{"formula": "CHf₃N₃Zr", "sg": "R3m", "case": "(11-20)-oriented surface, 8.1 Å thick layer", "xc": "PET-OMAD-S (machine-learned potential)", "surface energy [J m⁻²]": 3.04}
{"formula": "NbN", "sg": "I41md", "case": "(110) surface, 17.5 Å film", "xc": "r²SCAN+D3(BJ)-ATM", "surface energy [J m⁻²]": 3.23}
{"formula": "Cl₂Zn", "sg": "I-42d", "case": "(110)-oriented surface, 8.3 Å thick layer", "xc": "DFT (PBE)", "surface energy [J m⁻²]": 0.21}
{"formula": "SrCa2F6", "sg": "P-3m1", "case": "(10-10) surface, 13.6 Å film", "xc": "PW91", "remark": "doubtful: it includes the strain energy of another functional's geometry", "surface energy [J m⁻²]": 0.84}
{"formula": "Co₃Fe", "sg": "C2/c", "case": "(001)-oriented surface, 6.1 Å thick layer", "xc": "AM05", "remark": "doubtful: it includes the strain energy of another functional's geometry", "surface energy [J m⁻²]": 2.77}
{"formula": "ordered Mg₀.₂Zn₀.₈S", "sg": "R3m", "case": "(11-20)-oriented surface, 5.8 Å thick layer", "xc": "PET-OMat-S (machine-learned potential)", "surface energy [J m⁻²]": 0.45}
{"formula": "ordered PbS₀.₅Se₀.₅", "sg": "P4/mmm", "case": "(110)-oriented surface, 6.0 Å thick layer", "xc": "DFT-LDA", "remark": "doubtful: it includes the strain energy of another functional's geometry", "surface energy [J m⁻²]": 0.32}
{"formula": "ordered In₀.₆Al₀.₄As₀.₈Sb₀.₂", "sg": "Cm", "case": "(010)-oriented surface, 8.5 Å thick layer", "xc": "DFT (PBEsol)", "surface energy [J m⁻²]": 0.59}
{"formula": "β-AlGaO₃", "case": "(100)-oriented surface, 5.8 Å thick layer", "xc": "PBE+D3", "remark": "doubtful: it includes the strain energy of another functional's geometry", "surface energy [J m⁻²]": 0.89}
{"formula": "ordered In₀.₅Ga₀.₂₅Al₀.₂₅As", "sg": "Cm", "case": "(010)-oriented surface, 8.4 Å thick layer", "xc": "DFT (PBE)", "surface energy [J m⁻²]": 0.50}
{"formula": "hcp Sr", "sg": "P63/mmc", "case": "(10-10) surface, 14.5 Å film", "xc": "PET-OMat-S (machine-learned potential)", "surface energy [J m⁻²]": 0.28}
{"formula": "C₂SiTa", "sg": "R3m", "case": "(11-20)-oriented surface, 6.4 Å thick layer", "xc": "DFT (PBEsol)", "surface energy [J m⁻²]": 2.06}
{"formula": "Mo₂TaTi", "sg": "Imm2", "case": "(010)-oriented surface, 4.4 Å thick layer", "xc": "DFT (PBEsol)", "surface energy [J m⁻²]": 2.71}
{"formula": "AlBP2", "sg": "Cm", "case": "(010) surface, 6.6 Å film", "xc": "DFT (r2SCAN)", "remark": "doubtful: it includes the strain energy of another functional's geometry", "surface energy [J m⁻²]": 0.93}
{"formula": "CoNi₂", "sg": "P-3m1", "case": "(0001)-oriented surface, 18.0 Å thick layer", "xc": "SevenNet-0 (machine-learned potential)", "surface energy [J m⁻²]": 1.60}
{"formula": "C₂NbSc", "sg": "R-3m", "case": "(11-20)-oriented surface, 6.4 Å thick layer", "xc": "PET-OMat-S (machine-learned potential)", "surface energy [J m⁻²]": 2.62}
{"formula": "AlIn₂Sb₃", "sg": "P3m1", "case": "(11-20)-oriented surface, 9.1 Å thick layer", "xc": "DFT (r2SCAN)", "surface energy [J m⁻²]": 0.47}
{"formula": "CNNbTa", "sg": "Imm2", "case": "(100)-oriented surface, 4.5 Å thick layer", "xc": "DFT (PBEsol)", "remark": "doubtful: it includes the strain energy of another functional's geometry", "surface energy [J m⁻²]": 3.20}
{"formula": "ordered AlP₀.₇₅As₀.₂₅", "sg": "R3m", "case": "(11-20)-oriented surface, 5.9 Å thick layer", "xc": "DFT-LDA", "remark": "doubtful: it includes the strain energy of another functional's geometry", "surface energy [J m⁻²]": 1.11}
{"formula": "CoTe₂", "sg": "Pnnm", "case": "(010)-oriented surface, 12.4 Å thick layer", "xc": "DFT (PBEsol)", "surface energy [J m⁻²]": 0.47}
{"formula": "hcp Cd", "case": "(0001)-oriented surface, 10.6 Å thick layer", "xc": "DFT (r2SCAN)", "remark": "doubtful: it includes the strain energy of another functional's geometry", "surface energy [J m⁻²]": 0.25, "measured": "Cd (phase not stated): mean surface energy 0.67 J/m² (573 K)"}
{"formula": "Cu₂Pt", "sg": "I4/mmm", "case": "(100)-oriented surface, 6.9 Å thick layer", "xc": "MEAM (force field)", "surface energy [J m⁻²]": 1.77}
{"formula": "monoclinic HNaO", "case": "(010)-oriented surface, 10.1 Å thick layer", "xc": "SevenNet-l3i5 (machine-learned potential)", "remark": "doubtful", "surface energy [J m⁻²]": 0.38}
{"formula": "NaYS2", "sg": "R-3m", "case": "(11-20) surface, 9.8 Å film", "xc": "rSCAN", "remark": "doubtful: it includes the strain energy of another functional's geometry", "surface energy [J m⁻²]": 0.97}